Simulation summary

La3Pd4Ga4 [Immm] by HSE06 -> DOS within ~0.4 eV of EF 0.594 states/eV per atom
Cs3ReO4 [#121] by PBEsol -> atomic volume 23.2 Å3/atom